Compound, Space group, Functional, Result
Ag3 Rb1 Te2, No. 2, r²SCAN+rVV10, K0 31 GPa
Ni9 O10, No. 65, r²SCAN+U, highest magnetic moment on any atom 1.69 Bohr magnetons; magnetization 0.00 T; absolute spin polarisation at the Fermi level 0.0 %; energetic preference for ferromagnetism over the lowest-lying alternative ordering -47 meV per magnetic atom
As1 Fe1 Mn1 O6, No. 113, DFT-r2SCAN, atomic volume 9.5 A^3/atom
B2 C2 Gd1, No. 127, DFT-r2SCAN, E_f -0.51 eV/atom